Calculated properties

Calculations on AlAsGaN in P3m1 with PBE+D3(BJ) yield an electronic density of states near the Fermi level (within about 0.4 eV) of 0.144 states/eV per atom.